r²SCAN run on BeLiSb(0001) surface (P63mc) finished: surface formation energy = 0.52 J/m2
r²SCAN run on gamma′-NiFe3N(110) surface finished: surface formation energy = 1.88 J/m2
r²SCAN run on Ca2As3(10-2) surface (P2/c) finished: surface formation energy = 0.53 J/m2
r²SCAN run on FeCoPd6 (P4/mmm), (001) surface finished: surface formation energy = 1.69 J/m2
r²SCAN run on Li2NiGe2 (P4/mbm), (001) surface, no spin finished: surface formation energy = 0.76 J/m2
r²SCAN run on Sn4Pd15Fe(001) surface (P4/mmm) finished: surface formation energy = 1.49 J/m2
r²SCAN run on tetragonal zircon bismuth vanadate(100) surface finished: surface formation energy = 0.38 J/m2
LDA run on Zr5Al3N (P63/mcm), (10-11) surface finished: surface formation energy = 2.08 J/m2